Relaxed structures from a DFT study of Si on Y's site next to Zr on Y's site in Y2O3 (Ia-3)

They can include metastable forms and reference structures, such as a clean host or a free molecule. Learned potentials proposed many of the starting structures, and made any amorphous part.

A periodic cell (O96SiY62Zr, charge -1, net moment 1 μB), relaxed in DD-r2SCAN (26.7% exact exchange):
160
Lattice="0 -10.5661 -10.5661 10.5661 0 10.5661 -10.5661 -10.5661 0" pbc="T T T"
O -1.604 -11.846 -9.415
O -4.139 -14.262 -9.301
O -6.547 -16.972 -8.964
Y -7.912 -18.53 -7.942
Y -4.942 -15.866 -7.911
Y -2.656 -13.219 -7.921
Y -0.379 -10.566 -7.902
O -6.549 -14.696 -6.873
O -4.021 -11.725 -6.893
O 1.208 -9.398 -6.91
O -4.102 -17.437 -6.529
O -1.18 -12.176 -6.546
O -6.635 -19.291 -6.397
O -9.016 -17.08 -6.435
O -3.679 -14.58 -6.429
O -1.634 -9.293 -6.437
Y -5.29 -13.211 -5.624
Y -0.008 -7.907 -5.634
Y 2.657 -10.199 -5.375
Y -2.641 -16.191 -5.26
Y -7.935 -15.505 -5.275
Y -2.653 -10.913 -5.277
Y -5.312 -18.482 -4.94
Y 0.018 -13.186 -4.948
O -3.669 -19.858 -4.116
O -6.892 -17.083 -4.087
O -1.562 -14.588 -4.145
O 1.588 -11.815 -4.107
O -3.683 -9.294 -4.11
O -1.147 -17.459 -4.006
O -6.445 -14.225 -4.011
O -4.126 -12.171 -4.033
O 1.153 -8.95 -4.034
O -1.184 -6.868 -4.02
O -4 -16.984 -3.656
O -9.31 -14.675 -3.672
O 1.288 -14.693 -3.706
O -1.261 -11.722 -3.698
O 4.014 -9.426 -3.658
Y -2.63 -13.226 -2.664
Y 2.65 -13.184 -2.671
Y 0.354 -10.557 -2.66
Y 5.626 -10.558 -2.655
Y 2.641 -7.922 -2.651
Y -2.642 -18.488 -2.635
Y -0.317 -15.861 -2.649
Y -5.63 -15.831 -2.624
Y -7.907 -13.204 -2.6
Y -4.923 -10.578 -2.626
Y -2.65 -7.924 -2.626
Y -0.35 -5.279 -2.645
O -1.281 -19.99 -1.599
O 1.288 -17.026 -1.611
O -4.001 -14.681 -1.591
O 4.028 -11.73 -1.606
O -1.27 -9.411 -1.606
O 1.259 -6.428 -1.591
O -6.521 -11.696 -1.546
O -1.128 -14.265 -1.285
O 1.18 -12.166 -1.278
O -3.605 -11.834 -1.251
O 6.435 -8.97 -1.264
O 4.119 -6.888 -1.253
O -1.176 -3.68 -1.268
O -1.578 -17.129 -1.161
O -6.881 -14.604 -1.185
O 3.671 -14.579 -1.182
O -9.409 -12.182 -1.213
O 6.883 -11.843 -1.175
O 1.601 -9.297 -1.157
O -4.121 -8.987 -1.21
O -1.606 -6.549 -1.156
Y 5.277 -13.216 -0.353
Y 0.016 -18.509 -0.336
Y -5.228 -13.163 -0.272
Y -0.005 -7.93 -0.344
Y 2.644 -16.201 0.007
Y -2.624 -15.525 -0.017
Y 2.651 -10.91 -0.009
Y -2.638 -10.285 0
Y 7.919 -10.228 -0.004
Y 2.65 -5.6 0.007
Y -2.662 -4.954 -0.001
Y -7.885 -10.955 0.107
Y 0.04 -13.219 0.322
Y 5.275 -7.929 0.34
Y -5.342 -7.951 0.369
Y -0.012 -2.667 0.364
O -7.063 -9.132 0.941
O -6.873 -12.762 1.115
O -1.49 -11.83 1.123
O 6.88 -6.567 1.144
O 1.625 -14.577 1.16
O -4.097 -14.328 1.248
O 3.678 -9.303 1.16
O -3.674 -6.579 1.176
O 1.561 -4.038 1.234
O 1.116 -17.406 1.255
O 4.142 -12.169 1.262
O -1.167 -8.967 1.275
O 9.395 -8.972 1.268
O 1.151 -6.897 1.273
O -1.267 -14.67 1.583
O 1.303 -11.715 1.604
O 6.545 -9.417 1.603
O 4.009 -6.45 1.603
O -1.293 -4.153 1.605
O -3.991 -9.442 1.776
O 1.252 -1.25 1.756
Si -4.721 -10.927 2.141
Y -2.663 -13.171 2.534
Y 0.338 -15.84 2.644
Y 2.653 -13.211 2.642
Y -0.323 -10.567 2.638
Y 4.937 -10.568 2.642
Y 2.642 -7.93 2.64
Y 7.911 -7.918 2.638
Y 0.334 -5.303 2.647
Y 5.609 -5.271 2.614
Y -2.61 -7.89 2.681
Zr 2.588 -2.65 2.653
O -4.064 -11.534 3.602
O 3.934 -4.095 3.581
O 1.28 -9.414 3.693
O -1.256 -6.44 3.715
O 9.263 -6.417 3.674
O 1.157 -14.215 4.016
O -1.2 -12.156 4.001
O 4.132 -8.964 4.019
O 6.416 -6.857 4.012
O 1.161 -3.671 3.977
O 3.682 -11.831 4.128
O -1.572 -9.292 4.142
O 1.607 -6.551 4.129
O 6.824 -3.94 4.1
O 3.38 -1.484 4.14
Y 5.192 -2.577 4.868
Y 0.021 -7.93 4.964
Y -2.633 -10.877 5.293
Y 2.648 -10.227 5.297
Y 7.897 -5.593 5.267
Y 2.642 -4.937 5.269
Y -0.004 -13.195 5.622
Y 5.28 -7.924 5.632
O 3.669 -6.555 6.438
O 8.957 -4.005 6.427
O 1.602 -11.832 6.46
O 4.142 -3.675 6.494
O 6.414 -1.588 6.482
O 1.171 -8.972 6.565
O -1.281 -11.718 6.882
O 4.029 -9.418 6.886
O 6.543 -6.434 6.88
Y 4.927 -5.281 7.91
Y 7.906 -2.645 7.902
Y 0.353 -10.581 7.957
Y 2.659 -7.966 7.967
O 6.541 -4.129 8.952
O 4.158 -6.874 9.297
O 1.568 -9.347 9.401

A periodic cell (O96SiY62Zr, charge +2), relaxed in r2SCAN:
160
Lattice="0 -10.6089 -10.6089 10.6089 0 10.6089 -10.6089 -10.6089 0" pbc="T T T"
O -1.578 -11.881 -9.455
O -4.133 -14.308 -9.345
O -6.58 -17.031 -8.982
Y -7.955 -18.595 -8.049
Y -4.964 -15.894 -7.961
Y -2.643 -13.257 -7.959
Y -0.326 -10.606 -7.955
O -6.151 -20.187 -6.935
O -6.579 -14.737 -6.91
O -4.025 -11.766 -6.915
O 1.348 -9.467 -6.911
O -4.189 -17.535 -6.582
O -1.145 -12.216 -6.584
O -8.971 -17.198 -6.482
O -3.691 -14.638 -6.462
O -1.577 -9.336 -6.465
Y -5.308 -13.253 -5.648
Y 0.033 -7.959 -5.65
Y -2.655 -16.251 -5.301
Y -7.952 -15.563 -5.309
Y -2.651 -10.948 -5.306
Y 2.682 -10.355 -5.325
Y -5.254 -18.583 -4.966
Y -0.002 -13.256 -4.961
O -6.89 -17.214 -4.185
O -3.694 -19.963 -4.135
O -1.598 -14.648 -4.149
O 1.58 -11.87 -4.136
O -3.699 -9.336 -4.129
O -1.171 -17.52 -4.029
O -6.467 -14.302 -4.015
O -4.153 -12.211 -4.022
O 1.183 -9.02 -4.045
O -1.158 -6.915 -4.036
O 4.043 -9.453 -3.801
O -4.052 -17.108 -3.714
O 1.307 -14.758 -3.706
O -9.332 -14.737 -3.689
O -1.28 -11.773 -3.7
Y -5.658 -15.912 -2.654
Y -0.335 -15.918 -2.651
Y -2.645 -13.262 -2.668
Y 2.646 -13.24 -2.654
Y 0.34 -10.604 -2.656
Y 5.634 -10.613 -2.665
Y 2.65 -7.963 -2.672
Y -0.332 -5.308 -2.652
Y -2.649 -18.573 -2.638
Y -7.961 -13.244 -2.629
Y -4.965 -10.607 -2.644
Y -2.645 -7.962 -2.645
O -1.296 -20.059 -1.604
O 1.275 -17.075 -1.601
O -4.051 -14.729 -1.587
O 4.025 -11.753 -1.627
O -1.288 -9.472 -1.586
O 1.28 -6.474 -1.613
O -6.56 -11.761 -1.491
O -1.166 -14.315 -1.271
O -9.446 -12.201 -1.266
O 1.165 -12.231 -1.282
O 6.436 -9.016 -1.286
O 4.141 -6.907 -1.281
O -1.158 -3.689 -1.277
O -1.615 -17.185 -1.159
O 3.698 -14.627 -1.194
O -3.682 -11.898 -1.165
O 6.904 -11.887 -1.214
O 1.605 -9.334 -1.166
O -4.14 -9.017 -1.228
O -1.597 -6.584 -1.159
O -6.893 -14.611 -1.122
Y 5.306 -13.263 -0.351
Y -0.002 -18.572 -0.345
Y -5.255 -13.247 -0.339
Y -0.008 -7.962 -0.335
Y 2.649 -16.245 -0.004
Y -2.655 -15.579 -0.003
Y 2.646 -10.951 0.003
Y -7.947 -10.851 0.028
Y -2.674 -10.285 -0.009
Y 7.954 -10.276 -0.002
Y 2.658 -5.647 0.003
Y -2.64 -4.974 0.009
Y -0.006 -13.261 0.342
Y 5.301 -7.963 0.343
Y -5.364 -7.941 0.322
Y 0.034 -2.646 0.348
O -7.119 -9.067 0.882
O 1.588 -14.637 1.153
O -1.644 -11.889 1.166
O 3.688 -9.33 1.162
O -3.692 -6.63 1.172
O 6.909 -6.576 1.165
O 1.68 -3.999 1.204
O 1.158 -17.526 1.284
O -4.194 -14.299 1.294
O 4.141 -12.217 1.264
O -1.25 -9.011 1.284
O 9.454 -9.005 1.278
O 1.147 -6.905 1.276
O -1.319 -14.736 1.636
O 1.249 -11.761 1.606
O 6.581 -9.447 1.606
O 4.027 -6.457 1.625
O -1.252 -4.144 1.603
O 1.343 -1.157 1.631
O -6.176 -11.688 1.68
O -4.255 -9.685 1.764
Y -2.686 -13.258 2.614
Y 0.354 -5.293 2.649
Y 0.347 -15.915 2.662
Y 2.649 -13.255 2.651
Si -5.312 -10.635 2.671
Y -0.371 -10.61 2.653
Y 4.958 -10.608 2.653
Y -2.677 -7.95 2.691
Y 2.643 -7.964 2.654
Y 7.968 -7.96 2.655
Y 5.64 -5.327 2.655
Y 2.674 -2.602 2.732
O -4.301 -11.64 3.597
O 1.25 -9.449 3.691
O -1.303 -6.479 3.682
O 9.334 -6.451 3.705
O 4.089 -4.114 3.732
O 1.147 -14.294 4.031
O -1.262 -12.218 4.021
O 4.14 -8.992 4.034
O 6.473 -6.881 4.041
O 1.198 -3.668 4.022
O 3.69 -11.876 4.141
O -1.64 -9.346 4.156
O 1.596 -6.566 4.152
O 6.809 -3.896 4.226
O 3.647 -1.582 4.501
Y -0.008 -7.96 4.965
Zr 5.231 -2.697 5.005
Y -2.686 -10.949 5.298
Y 2.645 -10.261 5.305
Y 7.965 -5.645 5.32
Y 2.649 -4.974 5.301
Y -0.008 -13.257 5.642
Y 5.305 -7.959 5.653
O 6.378 -1.678 6.447
O 1.592 -11.88 6.468
O 3.703 -6.567 6.466
O 9.007 -4.031 6.457
O 4.248 -3.673 6.518
O 1.156 -8.992 6.571
O -1.331 -11.755 6.887
O 4.027 -9.458 6.926
O 6.593 -6.471 6.918
Y 0.326 -10.61 7.952
Y 2.646 -7.961 7.964
Y 4.985 -5.317 7.961
Y 7.962 -2.681 7.953
O 6.589 -4.152 9.003
O 4.162 -6.882 9.322
O 1.557 -9.352 9.406

A periodic cell (O96SiY62Zr), relaxed in r2SCAN:
160
Lattice="0 -10.6089 -10.6089 10.6089 0 10.6089 -10.6089 -10.6089 0" pbc="T T T"
O -1.58 -11.925 -9.477
O -4.154 -14.328 -9.348
O -6.581 -17.077 -9.006
Y -7.96 -18.565 -7.956
Y -4.962 -15.922 -7.954
Y -2.624 -13.326 -7.986
Y -0.304 -10.64 -7.971
O -4.019 -11.921 -6.998
O -6.583 -14.745 -6.915
O 1.304 -9.456 -6.921
O -6.458 -19.608 -6.578
O -4.142 -17.536 -6.58
O -1.192 -12.216 -6.598
O -9.014 -17.181 -6.46
O -3.693 -14.677 -6.469
O -1.492 -9.368 -6.451
Y -5.298 -13.276 -5.662
Y -0.001 -7.951 -5.641
Y -2.728 -10.92 -5.453
Y -2.648 -16.261 -5.298
Y -7.962 -15.566 -5.305
Y 2.655 -10.258 -5.302
Y -5.304 -18.563 -4.958
Y -0.029 -13.23 -4.958
O -4.05 -9.035 -4.364
O -3.693 -19.941 -4.162
O -6.921 -17.186 -4.141
O -1.625 -14.617 -4.141
O -4.169 -12.117 -4.075
O 1.595 -11.862 -4.139
O -1.149 -17.498 -4.026
O -6.455 -14.306 -4.029
O 1.16 -8.984 -4.023
O -1.229 -6.944 -4.025
O -4.033 -17.071 -3.698
O -9.34 -14.765 -3.693
O 1.256 -14.699 -3.684
O -1.32 -11.71 -3.73
O 4.027 -9.444 -3.692
Y -2.645 -18.561 -2.661
Y -7.951 -13.262 -2.654
Y -2.673 -13.219 -2.669
Y -5.055 -10.577 -2.671
Y 0.309 -10.583 -2.661
Y 5.648 -10.603 -2.662
Y -0.364 -5.317 -2.663
Y -5.651 -15.917 -2.649
Y -0.344 -15.893 -2.638
Y 2.637 -13.229 -2.643
Y 2.648 -7.955 -2.647
Y -2.784 -7.864 -2.648
O -1.264 -20.044 -1.63
O 1.265 -17.056 -1.562
O -4.034 -14.751 -1.606
O -6.562 -11.823 -1.568
O 4.02 -11.749 -1.592
O -1.326 -9.406 -1.643
O 1.256 -6.46 -1.597
O -1.184 -14.282 -1.272
O -9.444 -12.224 -1.283
O 1.155 -12.197 -1.268
O -4.182 -9.007 -1.299
O 6.468 -8.996 -1.312
O 4.145 -6.927 -1.266
O -1.194 -3.712 -1.3
O -1.628 -17.18 -1.153
O -6.92 -14.658 -1.159
O 3.707 -14.672 -1.224
O -3.711 -11.879 -1.164
O 6.905 -11.903 -1.184
O -1.647 -6.583 -1.175
O 1.593 -9.324 -1.143
Y 0 -18.558 -0.335
Y -5.305 -13.272 -0.336
Y 5.289 -13.255 -0.349
Y -0.024 -7.951 -0.349
Y 7.989 -10.308 -0.052
Y 2.642 -16.238 0.012
Y -2.664 -15.58 0.013
Y -7.949 -10.956 -0.007
Y 2.658 -10.926 0.034
Y -2.664 -10.264 -0.02
Y 2.658 -5.666 0.006
Y -2.695 -4.967 -0.031
Y -0.006 -13.252 0.345
Y 5.326 -7.975 0.34
Y 0.011 -2.684 0.317
Y -5.298 -7.952 0.354
O 1.615 -14.624 1.163
O -1.613 -11.875 1.164
O -6.906 -9.33 1.155
O -3.694 -6.589 1.162
O 6.91 -6.612 1.245
O 1.621 -4.049 1.166
O 1.15 -17.51 1.295
O -4.165 -14.342 1.302
O -6.453 -12.219 1.294
O 4.147 -12.214 1.283
O 3.723 -9.324 1.258
O -1.159 -9.004 1.269
O 9.459 -9.045 1.279
O 1.187 -6.943 1.306
O 6.597 -9.513 1.461
O -1.279 -14.75 1.602
O 1.274 -11.757 1.612
O -4.028 -9.449 1.601
O 4.048 -6.463 1.622
O -1.263 -4.203 1.56
O 1.292 -1.188 1.595
Y 0.314 -15.918 2.669
Y -2.649 -13.267 2.653
Y 2.657 -13.231 2.667
Y -5.645 -10.61 2.656
Y -0.328 -10.595 2.658
Y 5.068 -10.609 2.678
Y 7.956 -8.094 2.668
Y -2.644 -7.957 2.656
Y 2.679 -7.914 2.705
Y 0.352 -5.306 2.659
Y 5.641 -5.325 2.685
Y 2.659 -2.66 2.658
O -4.026 -11.785 3.696
O 1.333 -9.43 3.708
O -1.268 -6.462 3.697
O 9.269 -6.483 3.71
O 4.032 -4.148 3.722
O 1.156 -14.302 4.031
O -1.157 -12.216 4.026
O 1.139 -3.674 4.034
O -1.585 -9.333 4.148
O 6.907 -4.074 4.146
O 3.737 -11.831 4.155
O 6.341 -7.049 4.247
O 1.623 -6.553 4.18
O 3.702 -1.282 4.166
O 4.304 -8.842 4.294
Si 5.947 -8.641 4.698
Y 0.012 -7.946 4.972
Y 5.316 -2.657 4.961
Y -2.642 -10.952 5.307
Y 2.648 -4.943 5.345
Y 2.679 -10.252 5.387
Y 7.898 -5.659 5.37
Y -0.005 -13.263 5.652
O 9 -4.045 6.444
O 1.594 -11.891 6.452
O 1.133 -8.966 6.593
O 6.462 -1.599 6.562
O 3.562 -6.335 6.747
O 4.232 -3.715 6.652
O -1.284 -11.778 6.926
O 3.783 -9.668 7.159
O 6.598 -6.136 7.167
Zr 4.899 -5.318 7.938
Y 7.918 -2.682 7.93
Y 0.359 -10.596 7.959
Y 2.689 -7.951 7.953
O 6.473 -4.134 8.998
O 4.253 -6.799 9.322
O 1.59 -9.325 9.493

A periodic cell (O96SiY62Zr, charge -1, net moment 1 μB), relaxed in r2SCAN:
160
Lattice="0 -10.6089 -10.6089 10.6089 0 10.6089 -10.6089 -10.6089 0" pbc="T T T"
O -1.611 -11.896 -9.455
O -4.159 -14.319 -9.337
O -6.576 -17.04 -9.001
Y -7.943 -18.606 -7.973
Y -2.668 -13.272 -7.954
Y -4.963 -15.93 -7.943
Y -0.38 -10.608 -7.934
O -6.578 -14.758 -6.901
O -4.036 -11.77 -6.921
O 1.216 -9.438 -6.938
O -4.121 -17.508 -6.557
O -1.183 -12.225 -6.574
O -9.052 -17.152 -6.459
O -3.694 -14.637 -6.453
O -1.64 -9.329 -6.461
O -6.655 -19.373 -6.428
Y -0.008 -7.939 -5.656
Y -5.312 -13.265 -5.647
Y 2.669 -10.239 -5.397
Y -2.652 -16.255 -5.282
Y -7.968 -15.569 -5.296
Y -2.664 -10.956 -5.299
Y -5.333 -18.557 -4.961
Y 0.017 -13.24 -4.969
O -1.569 -14.645 -4.163
O -3.684 -19.936 -4.134
O -6.92 -17.155 -4.107
O 1.595 -11.865 -4.127
O -3.698 -9.33 -4.129
O -1.15 -17.53 -4.02
O -6.469 -14.283 -4.025
O -4.145 -12.221 -4.047
O 1.157 -8.986 -4.049
O -1.186 -6.896 -4.035
O -4.014 -17.05 -3.67
O 1.294 -14.754 -3.72
O -9.345 -14.736 -3.687
O -1.268 -11.767 -3.712
O 4.028 -9.466 -3.673
Y -0.318 -15.926 -2.66
Y -2.64 -13.279 -2.674
Y 2.661 -13.238 -2.682
Y 0.356 -10.599 -2.672
Y 5.648 -10.601 -2.666
Y 2.652 -7.954 -2.662
Y -0.351 -5.3 -2.656
Y -2.653 -18.563 -2.646
Y -5.652 -15.895 -2.635
Y -7.939 -13.258 -2.611
Y -4.943 -10.62 -2.636
Y -2.66 -7.956 -2.638
O -1.288 -20.073 -1.606
O 1.294 -17.094 -1.617
O -4.016 -14.741 -1.597
O 4.042 -11.775 -1.613
O -6.548 -11.742 -1.551
O -1.276 -9.451 -1.614
O 1.267 -6.452 -1.598
O -1.131 -14.322 -1.292
O 1.182 -12.215 -1.286
O -3.62 -11.883 -1.252
O 6.459 -9.007 -1.271
O 4.138 -6.916 -1.261
O -1.178 -3.694 -1.275
O -1.585 -17.2 -1.163
O -6.909 -14.66 -1.187
O 3.685 -14.637 -1.184
O -9.447 -12.231 -1.22
O 6.911 -11.893 -1.178
O 1.608 -9.333 -1.16
O -4.139 -9.022 -1.218
O -1.613 -6.578 -1.158
Y 5.298 -13.269 -0.354
Y 0.016 -18.583 -0.337
Y -5.247 -13.218 -0.275
Y -0.004 -7.962 -0.345
Y 2.654 -16.265 0.007
Y -2.634 -15.589 -0.017
Y 2.662 -10.954 -0.009
Y -2.647 -10.324 0
Y 7.951 -10.271 -0.004
Y 2.661 -5.622 0.007
Y -2.673 -4.974 -0.001
Y -7.915 -11 0.108
Y 0.039 -13.272 0.323
Y 5.296 -7.961 0.34
Y -5.362 -7.983 0.368
Y -0.013 -2.678 0.364
O -7.085 -9.175 0.95
O -6.894 -12.813 1.122
O -1.496 -11.879 1.125
O 6.908 -6.596 1.147
O 1.632 -14.634 1.162
O 3.692 -9.339 1.162
O -3.689 -6.607 1.178
O 1.565 -4.053 1.232
O 1.119 -17.477 1.262
O -4.117 -14.387 1.255
O 4.161 -12.218 1.269
O -1.169 -9.002 1.281
O 9.435 -9.007 1.275
O 1.154 -6.926 1.28
O -1.274 -14.731 1.588
O 1.31 -11.761 1.611
O 6.573 -9.457 1.609
O 4.023 -6.474 1.609
O -1.301 -4.171 1.612
O -4.009 -9.479 1.781
O 1.259 -1.25 1.762
Si -4.745 -10.975 2.145
Y -2.675 -13.223 2.544
Y -0.324 -10.61 2.649
Y 7.943 -7.95 2.649
Y 5.631 -5.293 2.626
Y 0.338 -15.904 2.654
Y 2.664 -13.264 2.653
Y 4.957 -10.611 2.653
Y 2.653 -7.963 2.65
Y -2.621 -7.92 2.691
Y 0.335 -5.325 2.656
Zr 2.598 -2.658 2.667
O -4.086 -11.581 3.621
O 3.949 -4.115 3.598
O 1.287 -9.454 3.708
O -1.263 -6.464 3.73
O 9.299 -6.441 3.688
O 1.16 -14.273 4.031
O -1.203 -12.205 4.015
O 4.15 -9 4.034
O 6.44 -6.886 4.027
O 1.161 -3.688 3.993
O 3.696 -11.881 4.147
O 1.613 -6.58 4.147
O 6.851 -3.956 4.12
O -1.58 -9.327 4.16
O 3.4 -1.484 4.155
Y 5.214 -2.589 4.891
Y 0.02 -7.962 4.985
Y -2.644 -10.921 5.315
Y 2.659 -10.27 5.319
Y 7.929 -5.614 5.288
Y 2.652 -4.959 5.291
Y -0.004 -13.247 5.643
Y 5.302 -7.956 5.654
O 1.608 -11.882 6.484
O 3.683 -6.583 6.463
O 8.994 -4.019 6.451
O 4.16 -3.69 6.523
O 6.439 -1.596 6.512
O 1.173 -9.008 6.594
O -1.288 -11.763 6.911
O 4.043 -9.459 6.915
O 6.571 -6.458 6.907
Y 4.948 -5.302 7.942
Y 7.938 -2.655 7.934
Y 0.355 -10.623 7.99
Y 2.669 -7.998 7.999
O 6.569 -4.148 8.988
O 4.176 -6.903 9.333
O 1.576 -9.383 9.443
